First-principles data

1. Ti3O (space group R-3c): DFT-r2SCAN magnetic moment 0.0 Bohr magnetons per atom
2. iodine monobromide (space group Pnma): r²SCAN+D4 magnetic moment 0.0 Bohr magnetons per atom
3. GaCdDy (space group P63mc): DFT-r2SCAN (remark: 4f moments left out) magnetic moment 0.0 Bohr magnetons per atom
4. Ga3AsS3 (space group P63mc): r²SCAN+rVV10 magnetic moment 0.0 Bohr magnetons per atom
5. Zr2Hf2CN3 (space group R-3m): DFT-r2SCAN magnetic moment 0.0 Bohr magnetons per atom
6. IrThSb (space group F-43m): DFT-r2SCAN magnetic moment 0.0 Bohr magnetons per atom
7. Cr11Rb8Cs2Te16 (space group Cm): DFT-r2SCAN (remark: the magnetic order is undecided) magnetic moment 0.1 Bohr magnetons per atom
8. Hf4Ru7As6 (space group Amm2): DFT-r2SCAN magnetic moment 0.0 Bohr magnetons per atom
9. LiGe3As3 (space group R3m): r²SCAN+rVV10 magnetic moment 0.0 Bohr magnetons per atom
10. Nb2ZrSc3N6 (space group Cmcm): DFT-PBEsol magnetic moment 0.0 Bohr magnetons per atom
11. nickel perchlorate (space group Pa-3): r²SCAN+U magnetic moment 0.0 Bohr magnetons per atom
12. Ag2ZnI4 (space group I-4): r²SCAN+rVV10 magnetic moment 0.0 Bohr magnetons per atom